According to HSE06@PBE, PbSnSTe (No. 31) has a theoretical minimum direct band gap of 1.014 eV.
At the PBE+D3 level, calcium digermanide (CaGe₂) (No. 65) (remark: doubtful: it includes the strain energy of another functional's geometry) shows an energy difference ΔE with respect to the R3̄m phase of 101.9 meV/atom.
According to HSEsol, manganese bromide (MnBr₂) (No. 12) (+1.6% biaxial strain in the (001) plane) has a net magnetization of 0.00 μ_B/atom.
According to PET-MAD-S 1.6 (machine-learned potential), TaSF2 (P4/mmm) has a C44 of 27.30 GPa, a ν (Hill average) of 0.328, an isotropic aggregate VP of 5.597 km s⁻¹, a shear sound speed (polycrystalline) of 2.829 km s⁻¹ and a Debye temperature from elastic constants of 351.9 K.